Calculations on the reaction N-H* + N-HfCl3* → (N)2HfCl2* + HCl (later ligand exchange; following N-H* + HfCl4 → N-HfCl3* + HCl; the grafted Hf is bonded to one N and three NH2 of the surface) on β-Si3N4 (0001) surface with NH2 and NH densities of 6.0 and 6.0 nm⁻², respectively (1.50 nm² surface cell) with transition-state theory on RPBE//r2SCAN+rVV10 (remark: r2SCAN+rVV10 missed its lab check on barriers; the products lie above the transition state) yield a log10 of the rate constant in s⁻¹ at 100 °C of 2.8, a log10 of the rate constant in s⁻¹ at 200 °C of 5.2, a log10 of the rate constant in s⁻¹ at 300 °C of 6.8 and a log10 of the rate constant in s⁻¹ at 400 °C of 7.9.

Calculations on the etch step (*Si)GeH(OH)2 → *Si(OH) + GeH(OH)(g) (GeH(OH) leaving) on (111) surface of silicon with every outermost atom terminated by a single hydrogen atom (1.15 nm² surface cell) with transition-state theory on HSE06-D3(BJ)//r2SCAN+rVV10 with a ωB97M-V cluster correction (remark: r2SCAN+rVV10 missed its lab check on barriers) yield a log10(k/s⁻¹) for barrier crossing at 25 °C of -7.7, a log10(k/s⁻¹) for barrier crossing at 250 °C of 1.0 and a log10(k/s⁻¹) for barrier crossing at 600 °C of 5.6.

With transition-state theory on r2SCAN+rVV10, we obtain for the reaction Si2H5* + H* → SiH2* + SiH4(g) (elimination from an adsorbed fragment; the group's SiH3 leaves with the other site's H, and its Si atom bonds to that site) at two bonded surface atoms (Ge-Si2H5 and Ge-H) on Si(110) (rest of the surface covered with H) (1.25 nm² supercell) (remark: not checked against measurements; a lower path may exist) a log₁₀(k/s⁻¹) for barrier crossing at 400 °C of -5.7, a log₁₀(k/s⁻¹) for barrier crossing at 600 °C of -1.2, a log₁₀(k/s⁻¹) for barrier crossing at 800 °C of 1.7 and a log₁₀(k/s⁻¹) for barrier crossing at 1000 °C of 3.7.

With transition-state theory on r2SCAN+rVV10, we obtain for the etch step *WCl5 + *Cl → WCl6(g) (the W is an adatom, and takes Cl from the terrace) on W(110) whose terrace holds 5.3 Cl atoms per nm² (1.13 nm² surface cell) (remark: not checked against measurements; a higher saddle may lie on the way; the products lie above the transition state) a log10 of the barrier-crossing rate constant in s⁻¹ from the initial state, 25 °C of -35.9, a log10 of the barrier-crossing rate constant in s⁻¹ from the initial state, 250 °C of -14.8 and a log10 of the barrier-crossing rate constant in s⁻¹ from the initial state, 600 °C of -3.6.

With transition-state theory on HSE06-D3(BJ)//r2SCAN+rVV10, we obtain for the reaction O-GaMe2* + O3 → O-GaMe(CH2-OOOH)* (oxidant's insertion; following O-H* + GaMe3 → O-GaMe2* + CH4; the grafted Ga is bonded to one O and one OH of the surface) on α-cristobalite SiO2(101) surface with a single-silanol density of 4.9 nm⁻² (1.63 nm² surface cell) (remark: not checked against measurements; an electron probably moves on adsorption; one determinant describes ozone poorly; the surface has already gained unpaired spins) a base-10 logarithm of the rate constant (s⁻¹) at 100 °C, with the adsorbed state as the initial state of 2.7, a base-10 logarithm of the rate constant (s⁻¹) at 200 °C, with the adsorbed state as the initial state of 4.6, a base-10 logarithm of the rate constant (s⁻¹) at 300 °C, with the adsorbed state as the initial state of 5.9 and a base-10 logarithm of the rate constant (s⁻¹) at 400 °C, with the adsorbed state as the initial state of 6.8.

Calculations on the reaction Cu(acac)2 → Cu(acac)* + acac* (dissociative adsorption) on bare Ir(111) surface (1.02 nm² surface cell) with transition-state theory on rev-vdW-DF2//r2SCAN+rVV10 (remark: r2SCAN+rVV10 missed its lab check on barriers; a higher saddle may lie on the way; a lower path may exist; crowded by its periodic images; the saddle covers only a later part of the step) yield a log10 of the rate coefficient in s⁻¹ for crossing the barrier from the path's starting point at 100 °C of 11.5, a log10 of the rate coefficient in s⁻¹ for crossing the barrier from the path's starting point at 200 °C of 11.7, a log10 of the rate coefficient in s⁻¹ for crossing the barrier from the path's starting point at 300 °C of 11.8 and a log10 of the rate coefficient in s⁻¹ for crossing the barrier from the path's starting point at 400 °C of 11.9.

Calculations on the reaction O-H* + O-MoF5* → (O)2MoF4* + HF (later ligand exchange; following O-H* + MoF6 → O-MoF5* + HF; the grafted Mo is bonded to one O and one OH of the surface) on amorphous InGaZnO4 with 6.9 OH per nm² (1.16 nm² cell) with transition-state theory on r2SCAN+rVV10 (remark: this method missed its lab check on barriers; one patch of a glass that a learned potential made) yield a log10 of the rate constant in s⁻¹ at 100 °C of 1.3, a log10 of the rate constant in s⁻¹ at 200 °C of 3.8, a log10 of the rate constant in s⁻¹ at 300 °C of 5.5 and a log10 of the rate constant in s⁻¹ at 400 °C of 6.6.

With transition-state theory on RPBE//r2SCAN+rVV10, we obtain for the reaction H* + H* → H2(g) (recombinative desorption; both atoms leave one Ge atom) with both atoms from the first of two neighbouring top atoms that aren't dimerised (GeH-H and SnH-H) on H-covered Ge(001)-2×1 (2.56 nm² surface cell) (remark: r2SCAN+rVV10 missed its lab check on barriers) a log10 of the rate constant in s⁻¹ at 300 °C of 0.7, a log10 of the rate constant in s⁻¹ at 400 °C of 2.6 and a log10 of the rate constant in s⁻¹ at 500 °C of 4.1.

With transition-state theory on r2SCAN+rVV10, we obtain for the reaction CH3* → CH2* + H* (decomposition of an adsorbed fragment; the group's H moves to a surface N atom that is three or more bonds from its site, and its C atom bonds to a surface Ga atom that is two bonds from its site) at two bonded surface atoms (Ga-CH3 and N-H) on otherwise unpassivated GaN(11-20) surface (1.14 nm² surface cell) (remark: this method missed its lab check on barriers; a structure isn't fully relaxed) a log10 of the rate constant in s⁻¹ at 700 °C of 1.5, a log10 of the rate constant in s⁻¹ at 900 °C of 3.5 and a log10 of the rate constant in s⁻¹ at 1100 °C of 4.8.

Calculations on the reaction CH3* + H* → CH2* + H2(g) (elimination from an adsorbed fragment; the group's H leaves with the other site's H, and its C atom bonds to that site) at an atom of a step's edge and a top atom bonded to it (C-CH3 and Si-H) on 4H-SiC(0001) with bilayer-height steps and H termination away from the reaction site (2.62 nm² surface cell) with transition-state theory on rev-vdW-DF2//r2SCAN+rVV10 (remark: not checked against measurements) yield a log10 of the rate constant in s⁻¹ at 1100 °C of 1.1, a log10 of the rate constant in s⁻¹ at 1350 °C of 2.9 and a log10 of the rate constant in s⁻¹ at 1600 °C of 4.3.

With transition-state theory on HSE06-D3(BJ)//r2SCAN+rVV10, we obtain for the reaction Ga(CH3)2* → GaCH3* + CH3* (decomposition of an adsorbed fragment; the group's CH3 moves to a surface Ga atom that is two bonds from its site, and its Ga atom bonds to a surface As atom that is bonded to its site) at a threefold atom at the trench's edge and the dimer atom that it bears (Ga-CH3 and As-Ga(CH3)2) on otherwise clean GaAs(001) with the β2(2×4) reconstruction (2.55 nm² surface cell) (remark: r2SCAN+rVV10 missed its lab check on barriers; the surface rearranged as it relaxed) a log10 of the rate constant in s⁻¹ at 400 °C of 3.0, a log10 of the rate constant in s⁻¹ at 550 °C of 4.7 and a log10 of the rate constant in s⁻¹ at 700 °C of 5.9.

With transition-state theory on RPBE//r2SCAN+rVV10, we obtain for the etch step *TaCl3 + *Cl → TaCl4(g) (the Ta is an adatom, and takes Cl from the terrace) on Ta(110) whose terrace holds 0.8 Cl atoms per nm² (1.23 nm² surface cell) (remark: not checked against measurements; a higher saddle may lie on the way; its electronic state is in doubt; the products lie above the transition state) a log10 of the rate constant for crossing the barrier (in s⁻¹) at 25 °C of 2.2, a log10 of the rate constant for crossing the barrier (in s⁻¹) at 250 °C of 6.8 and a log10 of the rate constant for crossing the barrier (in s⁻¹) at 600 °C of 9.3.

Calculations on the etch step *OH + *OH → *O + H2O(g) (H2O forming from OH and a neighbouring OH; once the site has reacted with 2 HF) on clean (101) surface of anatase TiO2 (1.16 nm² surface cell) with transition-state theory on HSE06-D3(BJ)//r2SCAN+rVV10 (remark: not checked against measurements; the initial surface may have a lower form; the products lie above the transition state) yield a log10 of the rate constant for crossing the barrier (in s⁻¹) at 25 °C of 1.3, a log10 of the rate constant for crossing the barrier (in s⁻¹) at 250 °C of 5.9 and a log10 of the rate constant for crossing the barrier (in s⁻¹) at 600 °C of 8.3.

With transition-state theory on r2SCAN+rVV10, we obtain for the reaction C2H5* + H* → C2H6(g) (recombinative desorption) at the two atoms of one dimer (In-C2H5 and P-H) on otherwise clean InP(001)-2×4 with mixed dimers (2.77 nm² cell) (remark: this method missed its lab check on barriers; a higher saddle may lie on the way; the surface rearranged as it relaxed) a log10 of the rate constant in s⁻¹ at 400 °C of 2.0, a log10 of the rate constant in s⁻¹ at 550 °C of 3.9 and a log10 of the rate constant in s⁻¹ at 700 °C of 5.3.

Calculations on the reaction Sb (adatom) + Ge (top layer) → Sb (top layer) + Ge (adatom) (an adatom's exchange into the top layer) on adsorbate-free Ge-terminated Si(001) surface with 2×1 periodicity (2.36 nm² surface cell) with transition-state theory on HSE06-D3(BJ)//r2SCAN+rVV10 (remark: not checked against measurements) yield a log10 of the rate constant in s⁻¹ at 400 °C of 6.9, a log10 of the rate constant in s⁻¹ at 600 °C of 8.3, a log10 of the rate constant in s⁻¹ at 800 °C of 9.1 and a log10 of the rate constant in s⁻¹ at 1000 °C of 9.7.

Calculations on the etch step *AlF + *NH + HF(g) + HF(g) → *AlF-F + *NH-H + HF(g) (HF splitting its H-F bond over AlF and NH, with a second HF as the proton's relay) on AlN(10-10) surface with one terminal Al-F bond per top-layer Al and one terminal N-H bond per top-layer N (0.93 nm² surface cell) with transition-state theory on r2SCAN+rVV10 (remark: not checked against measurements; the products lie above the transition state) yield a log10 of the forward rate constant (s⁻¹) at 25 °C, starting from the adsorbed reactant of -21.1, a log10 of the forward rate constant (s⁻¹) at 250 °C, starting from the adsorbed reactant of -7.3 and a log10 of the forward rate constant (s⁻¹) at 600 °C, starting from the adsorbed reactant of -0.1.

With transition-state theory on rev-vdW-DF2//r2SCAN+rVV10, we obtain for the reaction O-H* + O-GaMe2* → (O)2GaMe* + CH4 (later ligand exchange; following O-H* + GaMe3 → O-GaMe2* + CH4; the grafted Ga is bonded to one O and one OH of the surface) on hydroxylated (111) surface of bixbyite-type In2O3, bearing 3.4 bridging OH groups per square nanometre (1.78 nm² surface cell) (remark: r2SCAN+rVV10 missed its lab check on barriers; a lower path may exist; may be largely strain) a log10 of the rate constant in s⁻¹ at 100 °C of -4.4, a log10 of the rate constant in s⁻¹ at 200 °C of -0.8, a log10 of the rate constant in s⁻¹ at 300 °C of 1.6 and a log10 of the rate constant in s⁻¹ at 400 °C of 3.3.

With transition-state theory on r2SCAN+rVV10, we obtain for the reaction CH3* + H* → CH4(g) (recombinative desorption) at two bonded surface atoms (Ga-CH3 and P-H) on otherwise unpassivated In0.5Ga0.5P(110) surface (1.36 nm² surface cell) (remark: this method missed its lab check on barriers; a higher saddle may lie on the way; one random arrangement of the alloy) a log10 of the rate constant in s⁻¹ at 400 °C of 0.5, a log10 of the rate constant in s⁻¹ at 550 °C of 2.8 and a log10 of the rate constant in s⁻¹ at 700 °C of 4.4.

Calculations on the reaction MoO2Cl2 → MoO2Cl* + Cl* (dissociative adsorption) on clean InAs(110) (1.57 nm² surface cell) with transition-state theory on r2SCAN+rVV10 (remark: this method missed its lab check on barriers) yield a base-10 logarithm of the rate constant (s⁻¹) at 100 °C, with the adsorbed state as the initial state of 10.2, a base-10 logarithm of the rate constant (s⁻¹) at 200 °C, with the adsorbed state as the initial state of 10.7, a base-10 logarithm of the rate constant (s⁻¹) at 300 °C, with the adsorbed state as the initial state of 11.0 and a base-10 logarithm of the rate constant (s⁻¹) at 400 °C, with the adsorbed state as the initial state of 11.2.

With transition-state theory on HSE06-D3(BJ)//r2SCAN+rVV10, we obtain for the reaction Be (adatom) + Al (top layer) → Be (top layer) + Al (adatom) (an adatom's exchange into the top layer) on bare AlN(11-20) (1.07 nm² surface cell) (remark: not checked against measurements) a log10 of the rate constant in s⁻¹ at 1100 °C of 8.9, a log10 of the rate constant in s⁻¹ at 1350 °C of 9.5 and a log10 of the rate constant in s⁻¹ at 1600 °C of 10.0.

With transition-state theory on ωB97M-V//r2SCAN+rVV10, we obtain for the reaction O-H* + (O)2Zr(NMe2)2* → (O)3Zr(NMe2)* + HNMe2 (later ligand exchange; following O-H* + Zr(NMe2)4 → O-Zr(NMe2)3* + HNMe2 and then O-H* + O-Zr(NMe2)3* → (O)2Zr(NMe2)2* + HNMe2; the grafted Zr is bonded to four O of the surface) on hydroxylated ZrO2 (monoclinic) (-111), 4.5 bridging OH/nm^2 (1.33 nm² surface cell) (remark: r2SCAN+rVV10 missed its lab check on barriers; may be largely strain; the products lie above the transition state) a log10 k (s⁻¹) for barrier crossing starting from an intermediate, 100 °C of 1.9, a log10 k (s⁻¹) for barrier crossing starting from an intermediate, 200 °C of 4.1, a log10 k (s⁻¹) for barrier crossing starting from an intermediate, 300 °C of 5.6 and a log10 k (s⁻¹) for barrier crossing starting from an intermediate, 400 °C of 6.6.